the CaLa₅Y₆ (001) surface (space group C2/m, no. 12) (top layer a half-occupied layer of CaLa₂, then 3 Y) was studied in DFT-r2SCAN, where its surface energy σ equals 0.92 J m⁻². Within DFT-r2SCAN, the (101̄4) face of strontium titanium trioxide (SrTiO₃) (space group R3̄c, no. 167) (top layer O, then SrTiO) is found to have a surface energy σ of 1.25 J m⁻². the anti-Ruddlesden-Popper Ba₄Sb₂O (101) surface (top layer a half-occupied layer of BaO, then Ba) was studied in r2SCAN+rVV10, where its surface energy σ equals 0.63 J m⁻². Within r2SCAN+rVV10, the C₄H₇InO₅ (010) surface (space group Cmcm, no. 63) (top layer 2 H (out of C₂H₂), then 2 C (out of C₂H₂), 4 H, H, 2 C, 4 O, O, 2 H (out of C₂H₂), 2 In, 2 C (out of C₂H₂) and 4 H) is found to have a surface energy σ of 0.15 J m⁻². Within DFT-r2SCAN, the (101) surface of LaIr2Ge2 (space group P4/nmm) (ending in half a plane of La over IrGe) is found to have a surface energy σ of 1.42 J m⁻². The (001) surface of SrZn5 (space group Pnma) (ending in Zn over Zn and SrZn2) was studied in DFT-r2SCAN, where its surface energy σ equals 0.99 J m⁻². Within DFT-r2SCAN, the SrAg (001) surface (space group Pnma, no. 62) (top layer a half-occupied layer of SrAg, then SrAg) is found to have a surface energy σ of 0.58 J m⁻². Within r2SCAN+rVV10, the (201) face of dilanthanum trisulfide (La₂S₃) (space group Pnma, no. 62) (top layer a half-occupied layer of S, then S (out of LaS), a half-occupied layer of La, La (out of LaS), a half-occupied layer of S and S) is found to have a surface energy σ of 0.79 J m⁻². the NbS₂F₂ (001) surface (space group P1̄, no. 2) (top layer S, then SF₂) was studied in r2SCAN+rVV10, where its surface energy σ equals 0.14 J m⁻². Within r2SCAN+rVV10, the (010) surface of SrGa2Te4 (space group Cccm) (ending in half a plane of Sr over Te) is found to have a surface energy σ of 0.46 J m⁻². Within DFT-r2SCAN, the Hf₂CN (101̄1) surface (space group R3̄m, no. 166) (top layer a half-occupied layer of N, then Hf) is found to have a surface energy σ of 2.68 J m⁻². Within DFT-r2SCAN, the Ba₂Pd₅Ge₄ (010) surface (space group Cmce, no. 64) (top layer Pd, then Ba) is found to have a surface energy σ of 1.02 J m⁻².